Calculated properties

trigonal tantalum heminitride [No. 162], Br<sub>i</sub> diffusion, easiest diffusion direction, lying in (001); r2SCAN+rVV10 + harmonic transition-state theory on rescaled r2SCAN geometries and vibrations (remark: not checked against measurements; the lowest interstitial has a host atom off its site, which may take a high barrier to reach; in the undisturbed crystal it would dissolve less, bind to vacancies more strongly and perhaps move faster; the small cell strains the interstitial, raising its energy; the small cell strains the saddle, raising its energy; most of the impurity would be trapped at vacancies, so a measured diffusivity would be lower; reaching this path from the most stable site may cost more); log10 of the diffusivity in m²/s (100 °C): -16.1; log10 of the diffusivity in m²/s (400 °C): -12.3; log10 of the diffusivity in m²/s (800 °C): -10.5; activation energy of diffusion (Arrhenius slope at 400 °C): 0.63 eV; log10 of the diffusion prefactor D0 in m²/s (400 °C): -7.6
hexagonal niobium diboride [No. 191], F<sub>i</sub> diffusion, easiest diffusion direction, lying in (001); r2SCAN + harmonic transition-state theory (remark: not checked against measurements; the real crystal is probably full of vacancies, unlike this ideal one; most of the impurity would be trapped at vacancies, so a measured diffusivity would be lower); log10 of the diffusivity in m²/s (100 °C): -12.5; log10 of the diffusivity in m²/s (400 °C): -10.0; log10 of the diffusivity in m²/s (800 °C): -8.9; activation energy of diffusion (Arrhenius slope at 400 °C): 0.42 eV; log10 of the diffusion prefactor D0 in m²/s (400 °C): -6.9
hexagonal Ti<sub>2</sub>AlC [No. 194], He<sub>i</sub> diffusion, easiest diffusion direction, lying in (001); PBEsol + harmonic transition-state theory on rescaled r2SCAN geometries and vibrations (remark: not checked against measurements); log10 of the diffusivity in m²/s (100 °C): -11.1; log10 of the diffusivity in m²/s (400 °C): -9.1; log10 of the diffusivity in m²/s (800 °C): -8.2; activation energy of diffusion (Arrhenius slope at 400 °C): 0.33 eV; log10 of the diffusion prefactor D0 in m²/s (400 °C): -6.6
hexagonal hafnium diboride [No. 191], C<sub>i</sub> diffusion, easiest diffusion direction, lying in (001); r2SCAN+rVV10 + harmonic transition-state theory on rescaled r2SCAN geometries and vibrations (remark: not checked against measurements; most of the impurity would be trapped at vacancies, so a measured diffusivity would be lower); log10 of the diffusivity in m²/s (100 °C): -24.0; log10 of the diffusivity in m²/s (400 °C): -16.1; log10 of the diffusivity in m²/s (800 °C): -12.4; activation energy of diffusion (Arrhenius slope at 400 °C): 1.31 eV; log10 of the diffusion prefactor D0 in m²/s (400 °C): -6.3
cubic vanadium monocarbide [No. 225], B<sub>i</sub> diffusion; r2SCAN + harmonic transition-state theory (remark: not checked against measurements; run without spin, though r2SCAN would give the crystal moments; most of the impurity would be trapped at vacancies, so a measured diffusivity would be lower); log10 of the diffusivity in m²/s (100 °C): -36.8; log10 of the diffusivity in m²/s (400 °C): -23.2; log10 of the diffusivity in m²/s (800 °C): -16.9; activation energy of diffusion (Arrhenius slope at 400 °C): 2.25 eV; log10 of the diffusion prefactor D0 in m²/s (400 °C): -6.4
Mo2C [Pbcn], O migration by the interstitial mechanism, in the fastest direction, along [001]; PBEsol + harmonic transition-state theory on rescaled r2SCAN geometries and vibrations (remark: not checked against measurements; the lowest interstitial has a host atom off its site, which may take a high barrier to reach; in the undisturbed crystal it would dissolve less, bind to vacancies more strongly and perhaps move faster; most of the impurity would be trapped at vacancies, so a measured diffusivity would be lower; reaching this path from the most stable site may cost more); log10 of the diffusivity in m²/s (100 °C): -18.1; log10 of the diffusivity in m²/s (400 °C): -13.0; log10 of the diffusivity in m²/s (800 °C): -10.8; activation energy of diffusion (Arrhenius slope at 400 °C): 0.83 eV; log10 of the diffusion prefactor D0 in m²/s (400 °C): -6.9
trigonal ditantalum carbide [No. 164], N<sub>i</sub> diffusion, easiest diffusion direction, lying in (001); r2SCAN+rVV10 + harmonic transition-state theory on rescaled r2SCAN geometries and vibrations (remark: not checked against measurements; one saddle of the network is mostly a move of host atoms, with an assumed prefactor); log10 of the diffusivity in m²/s (100 °C): -41.2; log10 of the diffusivity in m²/s (400 °C): -25.5; log10 of the diffusivity in m²/s (800 °C): -18.3; activation energy of diffusion (Arrhenius slope at 400 °C): 2.60 eV; log10 of the diffusion prefactor D0 in m²/s (400 °C): -6.1
one additional Cl atom incorporated in an amorphous TaC matrix, averaged over structural models, excluding tunneling; r2SCAN + harmonic transition-state theory (remark: not checked against measurements; a site's energy may be too low, if the glass itself settled; a most stable site has a host atom moved to another place, and a lower one may have been missed; an unconverged hop may be higher; mostly host atoms move at a saddle, so the prefactor is poor; leaves out a cell with no converged saddle; for H in metallic glasses such barriers are mostly above the measured ones; a learned potential made the glass; may be off by several orders of magnitude); log10 of the diffusivity in m²/s (25 °C): -73.4; log10 of the diffusivity in m²/s (100 °C): -60.1; log10 of the diffusivity in m²/s (400 °C): -36.6
orthorhombic rhodium monosilicide [No. 62], P<sub>i</sub> diffusion, parallel to [010], the direction of highest diffusivity, at equilibrium P replaces one Si and pushes it off its site; r2SCAN + harmonic transition-state theory (remark: not checked against measurements; the lowest interstitial has a host atom off its site, which may take a high barrier to reach; in the undisturbed crystal it would dissolve less, bind to vacancies more strongly and perhaps move faster; one saddle of the network is mostly a move of host atoms, with an assumed prefactor; one hop wasn't confirmed by a DFT saddle, so a barrier may be higher; most of the impurity would be trapped at vacancies, so a measured diffusivity would be lower; reaching this path from the most stable site may cost more); log10 of the diffusivity in m²/s (100 °C): -21.1; log10 of the diffusivity in m²/s (400 °C): -15.1; log10 of the diffusivity in m²/s (800 °C): -12.3; activation energy of diffusion (Arrhenius slope at 400 °C): 1.00 eV; log10 of the diffusion prefactor D0 in m²/s (400 °C): -7.6
one additional B atom incorporated in an amorphous W<sub>2</sub>N matrix, averaged over structural models, excluding tunneling; r2SCAN + harmonic transition-state theory (remark: not checked against measurements; the glass itself settled at a site, which makes this unsure; a most stable site has a host atom moved to another place, and a lower one may have been missed; a cell of the glass isn't fully settled; the settled glass's own saddles weren't calculated, which makes the barrier unsure; for H in metallic glasses such barriers are mostly above the measured ones; a learned potential made the glass; may be off by several orders of magnitude); log10 of the diffusivity in m²/s (25 °C): -59.0; log10 of the diffusivity in m²/s (100 °C): -48.5; log10 of the diffusivity in m²/s (400 °C): -29.8
orthorhombic zirconium disilicide [No. 63], O<sub>i</sub> diffusion, along [010], the slowest diffusion direction; r2SCAN+rVV10 + harmonic transition-state theory on rescaled r2SCAN geometries and vibrations (remark: not checked against measurements; an unconverged hop may be higher; most of the impurity would be trapped at vacancies, so a measured diffusivity would be lower); log10 of the diffusivity in m²/s (100 °C): -25.4; log10 of the diffusivity in m²/s (400 °C): -17.0; log10 of the diffusivity in m²/s (800 °C): -13.1; activation energy of diffusion (Arrhenius slope at 400 °C): 1.40 eV; log10 of the diffusion prefactor D0 in m²/s (400 °C): -6.5
hexagonal niobium mononitride [No. 187], C<sub>i</sub> diffusion, in its stable configuration C displaces N and occupies its site, in the direction of fastest diffusion, which lies in the (001) plane; r2SCAN+rVV10 + harmonic transition-state theory on rescaled r2SCAN geometries and vibrations (remark: not checked against measurements; most of the impurity would be trapped at vacancies, so a measured diffusivity would be lower); log10 of the diffusivity in m²/s (100 °C): -34.7; log10 of the diffusivity in m²/s (400 °C): -22.0; log10 of the diffusivity in m²/s (800 °C): -16.2; activation energy of diffusion (Arrhenius slope at 400 °C): 2.10 eV; log10 of the diffusion prefactor D0 in m²/s (400 °C): -6.3
TiSi2 [Fddd], S migration by the interstitial mechanism, at rest S takes a site of Si and pushes that atom out, with a the shortest axis and c the longest, in the fastest direction, along [001]; r2SCAN+rVV10 + harmonic transition-state theory on rescaled r2SCAN geometries and vibrations (remark: not checked against measurements; the lowest interstitial has a host atom off its site, which may take a high barrier to reach; most of the impurity would be trapped at vacancies, so a measured diffusivity would be lower); log10 of the diffusivity in m²/s (800 °C): -12.7; log10 of the diffusion prefactor D0 in m²/s (400 °C): -6.9